crystal & symmetry & case & experiment & functional & remark & result \\
\hline
CaNbB4 & - & (11-20) film, about 8 Å thick, with Ba for the outermost Ca & - & HISS & - & theoretical electronic band gap 0.0 eV \\
Pt3Cu4 & C2/m & (100) surface, 10.4 Å film & - & SCAN+rVV10 & doubtful: it includes the strain energy of another functional's geometry & surface energy 2.1 J/m2 \\
Hf2Nb3TiC6 & C2/m & - & - & DFT (PBEsol) & - & bulk modulus K 286 GPa \\
tetragonal MgLa2N2 (magnesium lanthanum nitride) & I4/mmm, No. 139 & Fe(Mg), substituted fraction x = 1/5 & - & DFT (r2SCAN) & - & lattice parameter a 3.782 angstrom; c 13.33 angstrom; avg. dopant–NN distance (2 neighbors) 1.889 angstrom; ΔV/V (per-atom volumes) -2.215 % \\
zincblende boron monophosphide & F-43m, No. 216 & Cl(P), substituted fraction x = 1/27 & - & SCAN+rVV10 & - & substitutional energy 4.8 eV \\
monoclinic TiCoSi (titanium cobalt silicide) & P21/m, No. 11 & - & - & PET-OMat-S (machine-learned potential) & - & atomic volume 13 Å^3/atom \\
triclinic SrCuW2O8 (strontium copper tungsten oxide) & P-1, No. 2 & Ba(Sr), substituted fraction x = 1/4 & - & hybrid DFT (HSE06) & doubtful & theoretical largest eigenvalue gap in the neighborhood of the Fermi level 3.118 eV \\
monoclinic BaSr2Mg intermetallic & C2/m, No. 12 & C(i)^{0}, 32 atoms per supercell, pure elements as reference & - & DFT (PBEsol) & - & defect formation enthalpy ΔHf 1.5 eV \\
hexagonal Au2Sb (gold antimonide) & P63/mmc, No. 194 & (0001) surface, 8.6 Å thick & - & PET-OMat-S (machine-learned potential) & - & surface energy 0.9 J/m2 \\
ScAgZn2 & Fm-3m & - & - & SOGGA11 & - & mean density of states in a window of roughly ±0.4 eV centred on EF 0.438 states/eV per atom \\
monoclinic ordered Sc0.5Al0.5N & Pm, No. 6 & V(Al)^{0} (site 1 of 4), supercell size: 32 atoms & - & hybrid DFT (HSE06) & - & maximum spin magnetic moment on a single atom 0.512 μB \\
orthorhombic Hf3ZnO (hafnium zinc oxide) & Cmcm, No. 63 & In(Zn), substituted fraction x = 1/6 & - & DFT (r2SCAN) & - & substitutional energy 0.5 eV \\
Cs4Au2AsSb & Amm2 & neutral Au-on-Sb antisite, 32-atom cell, from the pure elements & - & hybrid DFT (HSE06) & - & defect formation enthalpy ΔHf 2.1 eV \\
triclinic TiHf2NbO8 (titanium hafnium niobium oxide) & P1, No. 1 & V(Hf)^{0} (site 1 of 2), supercell size: 36 atoms & - & DFT (PBEsol) & - & mean density of states in a window of roughly ±0.4 eV centred on EF 0.048 states/eV per atom; spin polarization ratio near the Fermi energy -27.01 %; net spin magnetic moment per cell 1 μB; maximum spin magnetic moment on a single atom 0.516 μB \\
alpha-trizinc divanadate & - & Ti(Zn) (site 2 of 2), substituted fraction x = 1/6 & - & r2SCAN+D3(BJ)-ATM & - & substitutional energy -3.0 eV \\
BaNb7O9 & P4/mmm & - & - & hybrid DFT (HSE06) & - & mean density of states in a window of roughly ±0.4 eV centred on EF 0.166 states/eV per atom \\
Ga4Al2PAs5 & R3 & N substituting for P, 1 in 4 & - & DD-RSH-CAM & - & theoretical largest eigenvalue gap in the neighborhood of the Fermi level 1.313 eV; theoretical E_LUMO − E_HOMO 1.313 eV \\
cubic BaYB12 (barium yttrium boride) & Fm-3m, No. 225 & K(Ba), substituted fraction x = 1/4 & - & r2SCAN+SOC & - & mean density of states in a window of roughly ±0.4 eV centred on EF 0.063 states/eV per atom \\
triclinic ZrSn3SSe7 & P1, No. 1 & Se(Sn)^{0} (site 1 of 3), supercell size: 24 atoms & - & r2SCAN+D3(BJ) & - & theoretical E_LUMO − E_HOMO 0.117 eV \\
trigonal Cu4Al intermetallic & P-3m1, No. 164 & (10-10) surface, 9.1 Å thick & - & EAM (force field) & - & surface energy 1.2 J/m2 \\
Ca3Ni2Zn2Sb4 & P-3m1 & Al substituting for Zn, 1 in 6 & - & PBEsol+DMFT & - & largest long-lived d-shell local moment in the paramagnetic state 0.267 μB; largest instantaneous d-shell magnetic moment 0.940 μB \\
orthorhombic LiZnCl3 (lithium zinc chloride) & Cmc21, No. 36 & nanosheet, 3L & - & r2SCAN+D3(BJ) & - & cleavage energy 0.2 J/m2 \\
orthorhombic WHg2TlF6 (tungsten mercury thallium fluoride) & Immm, No. 71 & - & - & hybrid DFT (HSE06) & - & mean density of states in a window of roughly ±0.4 eV centred on EF 0.299 states/eV per atom \\
IrCu intermetallic & - & film with its surfaces parallel to the (110) planes, ~8 Å slab cut parallel to the {110} planes of the tetragonal parent structure & - & hybrid DFT (HSE06) & - & theoretical electronic band gap 0.0 eV \\
Heusler MnCo2Si & Fm-3m, No. 225 & Ga(Si), substituted fraction x = 1/8 & - & DFT (r2SCAN) & - & lattice parameter a 5.595 angstrom; avg. dopant–NN distance (8 neighbors) 2.468 angstrom; ΔV/V (per-atom volumes) 0.513 % \\
orthorhombic Rh3Co7 intermetallic & Amm2, No. 38 & - & - & DFT (r2SCAN) & - & wavenumber of the lowest-lying optical phonon at the Brillouin zone centre (negative if imaginary) 127.9 cm-1 \\
tetragonal Cs2TiClBr5 (100) surface & I4mm, No. 107 & 11.2 Å thick & - & HISS+SOC & - & electron affinity 4.3 eV \\
zincblende scandium(III) nitride & - & - & ScN (Fm-3m): Debye temperature 721 K & hybrid DFT (HSE06) & - & polycrystalline longitudinal sound velocity 8.031 km s⁻¹; transverse wave speed cT in a polycrystalline solid 3.849 km s⁻¹; Debye temperature ΘD from the average sound velocity 529.9 K \\
trigonal CdGeTeO6 (11-20) surface & P312, No. 149 & 10.1 Å thick & - & HISS & - & electron affinity 5.7 eV \\
rhombohedral ordered In0.25Ga0.75P0.75As0.25 (11-20) surface & R3m, No. 160 & 5.9 Å thick & - & HISS & - & IP 6.0 eV \\
cubic Cs2GeBr6 (110) surface & Fm-3m, No. 225 & 11.3 Å thick & - & HSE03 & - & electron affinity 4.9 eV \\
rhombohedral gallium monosulfide & R-3m, No. 166 & B(S), substituted fraction x = 1/14 & - & r2SCAN+D3(BJ) & doubtful & avg. dopant–NN distance (3 neighbors) 2.023 angstrom \\